DFT results

With r2SCAN+rVV10, we obtain for BeLi2Ge (space group F-43m) a formation energy per atom of -0.2 eV/atom. Calculations on TiSnO3 (space group R3m) with r2SCAN+rVV10 yield a formation energy per atom of -2.5 eV/atom. Calculations on vacancy-ordered double perovskite cesium hexachlorostannate(IV) with r²SCAN yield a formation energy per atom of -1.8 eV/atom. With r²SCAN, we obtain for half-Heusler RuZrTe a formation energy per atom of -0.8 eV/atom. With r²SCAN, we obtain for Mn2VTa (space group Fm-3m) a formation energy per atom of -0.1 eV/atom. Calculations on WTaTiScC4 (space group R3m) with GGA-PBEsol yield a formation energy per atom of -0.6 eV/atom. Calculations on NbInO3 (space group P1) (non-spin-polarized) with r²SCAN yield a formation energy per atom of -2.3 eV/atom. Calculations on InCsSb2As2 (space group C2) with r2SCAN+rVV10 yield a formation energy per atom of -0.3 eV/atom. With HSE, we obtain for BeLa2B2O7 (space group P-421m) a formation energy per atom of -3.1 eV/atom. With r²SCAN, we obtain for PdLu2BaO5 (space group Pnma) a formation energy per atom of -2.9 eV/atom. With r²SCAN, we obtain for KTeOF3 (space group P21) a formation energy per atom of -2.2 eV/atom. Calculations on BeTb6I12 (space group R-3) with r²SCAN yield a formation energy per atom of -1.4 eV/atom. Calculations on Al3Hf5N (space group P63/mcm) with r²SCAN yield a formation energy per atom of -0.7 eV/atom. Calculations on GeSb2Te4 (space group Pnma) with r²SCAN yield a formation energy per atom of -0.1 eV/atom. Measurements on GeSb2Te4 (phase not stated) find a formation enthalpy of -92 kJ/mol. With vdW-DF-cx, we obtain for Re2Si3 (space group I4/mmm) a formation energy per atom of -0.4 eV/atom. With r2SCAN+U, we obtain for MnNiMgF6 (space group P42nm) a formation energy per atom of -3.0 eV/atom. Calculations on Hf3LiB8 (space group P6/mmm) with r²SCAN yield a formation energy per atom of -0.8 eV/atom. With r2SCANh, we obtain for CaTi3O7 (space group C2/c) a formation energy per atom of -3.4 eV/atom. Calculations on BiSr2O4 (space group Pbam) with r²SCAN yield a formation energy per atom of -2.3 eV/atom. With r2SCAN+rVV10, we obtain for GeBr2Cl2 (space group F-43m) a formation energy per atom of -0.9 eV/atom. With r2SCAN+U, we obtain for MoBO3 (space group C2/c) a formation energy per atom of -2.3 eV/atom. Calculations on SiAs2S4 (space group C2) with r2SCAN+rVV10 yield a formation energy per atom of -0.4 eV/atom. Calculations on In6Ga4Te25 (space group I-4) with r2SCAN+rVV10 yield a formation energy per atom of -0.3 eV/atom. Calculations on YGeSbTe4 (space group P21/m) with r²SCAN yield a formation energy per atom of -0.6 eV/atom. With r2SCAN+D4, we obtain for ZrI2 (space group P63/mmc) a formation energy per atom of -1.0 eV/atom. Experiment gives ZrI2 (phase not stated) a formation enthalpy of -259.41 kJ/mol, or -0.89619 eV/atom (298 K). With r2SCAN+rVV10, we obtain for K2NiP2 (space group Cmcm) a formation energy per atom of -0.6 eV/atom. With r²SCAN, we obtain for WBe4O7 (space group F-43m) a formation energy per atom of -2.7 eV/atom. Calculations on TaMg2Cu3O6 (space group P63/mcm) with r2SCAN+U yield a formation energy per atom of -2.2 eV/atom. With r²SCAN, we obtain for Mn2Ge (space group P-3m1) a formation energy per atom of -0.1 eV/atom. Calculations on Cs4GeSe4 (space group P-43n) with r2SCAN+rVV10 yield a formation energy per atom of -1.2 eV/atom. Calculations on Ga3InN4 (space group Cmc21) with r²SCAN yield a formation energy per atom of -0.5 eV/atom. Calculations on Sc4TlKTe8 (space group R3m) with GGA-PBEsol yield a formation energy per atom of -1.0 eV/atom.